DFT results

reaction Co(CO)* → Co* + CO* on Si-terminated CoSi2(111) precovered with 16.1 Si per nm², slab area 1.12 × 10⁻¹⁴ cm² per cell
functional: r2SCAN+rVV10//rev-vdW-DF2
remark: this method puts whole depositions too far uphill
reaction energy (each species adsorbed separately): 1.85 eV

otherwise clean Ge(001)-2×1, reaction H* + Cl* → HCl(g) (recombinative desorption) at neighbouring atoms of two dimers in one row (Ge-H and Sn-Cl), 2.56 nm² cell
functional: RPBE//r2SCAN+rVV10
remark: not checked against measurements
reaction energy (to the separated products): 1.03 eV
reaction energy (to the adsorbed products, before desorption): 1.04 eV
desorption energy of the gaseous product: -0.01 eV

NH2/OH/NH-terminated amorphous Si2N2O (1.7, 3.4 and 3.4 groups/nm², respectively), reaction N-H* + SiMe3(NMe2) → N-SiMe3* + HNMe2 (SiMe3(NMe2) = (dimethylamino)trimethylsilane), 1.18 nm² of surface per supercell
functional: optB88-vdW//r2SCAN+rVV10
remark: not checked against measurements; its edge-sharing tetrahedra may be unusually reactive; one patch of a glass that a learned potential made; the slab has a lower form
reaction energy (from the separated reactants to the adsorbed products): -0.94 eV
reaction energy (from the separated reactants to the separated products): -0.51 eV
desorption energy of the gaseous product: 0.42 eV

amorphous SiO2 with 4.1 OH per nm², reaction O-H* + O-HfBr3* → (O)2HfBr2* + HBr (later ligand exchange; following O-H* + HfBr4 → O-HfBr3* + HBr; the grafted Hf is bonded to one O and one OH of the surface), 1.45 nm² cell
functional: HSE06-D3(BJ)//r2SCAN+rVV10
remark: not checked against measurements; one patch of a glass that a learned potential made
reaction energy (to the separated products): 0.88 eV
reaction energy (to the separated products, at the best site found): 0.75 eV
reaction energy (to the adsorbed products, before desorption): 0.42 eV
desorption energy of the gaseous product: 0.46 eV

CH3NCH2* -> CH2NCH2* + H* on δ-Ni2Si(100) with Ni termination, in the b < a < c setting
functional: rev-vdW-DF2
remark: not checked against measurements
reaction energy (each species adsorbed separately): 0.32 eV

bare Cu(111), reaction AcOH → C2H3O2* + H* (by C-H scission; AcOH = acetic acid), 0.88 nm² cell
functional: r2SCAN+rVV10
remark: not checked against measurements
reaction energy (from the separated reactants to the adsorbed products): -0.23 eV

the reaction Ta(NH3)I4* → Ta(NH2)(HI)I3* on N-terminated ε-TaN(10-11)
functional: r2SCAN+rVV10//rev-vdW-DF2
remark: this method puts whole depositions too far uphill
reaction energy (each species adsorbed separately): 1.27 eV

decomposition of surface-bound MoO2F to surface-bound MoOF and oxygen adatom on Mo(111)
functional: rev-vdW-DF2
remark: this method puts whole depositions too far uphill
reaction energy (each species adsorbed separately): 0.43 eV